First-principles data

Al₃Ni₂ [P-3m1], randomly distributed Al vacancies, concentration 10% on the aluminum sublattice, 6.0 per 100 sites overall
functional: r2SCAN on PBEsol geometries
approximate Al share of the projected DOS at the Fermi level: 15 %
approximate Ni share of the projected DOS at the Fermi level: 85 %

Si₂Zr [Cmcm], randomly distributed Zr vacancies, concentration 18% on the zirconium sublattice, 5.9 per 100 sites overall
functional: r2SCAN on PBEsol geometries
approximate Zr share of the projected DOS at the Fermi level: 58 %
approximate Si share of the projected DOS at the Fermi level: 42 %

AlIr [Pm-3m], randomly distributed N interstitials, 2.8 per 100 lattice sites, initial site selected by a machine-learning potential
functional: r2SCAN on PBEsol geometries
remark: the interstitials may not be on their most stable site; many interstitials left their starting site
approximate Ir share of the projected DOS at the Fermi level: 97 %
approximate Al share of the projected DOS at the Fermi level: 1 %
approximate N share of the projected DOS at the Fermi level: 1 %

NZr [Fm-3m], randomly distributed Zr vacancies, concentration 12% on the zirconium sublattice, 5.8 per 100 sites overall
functional: r2SCAN on PBEsol geometries
approximate Zr share of the projected DOS at the Fermi level: 81 %
approximate N share of the projected DOS at the Fermi level: 19 %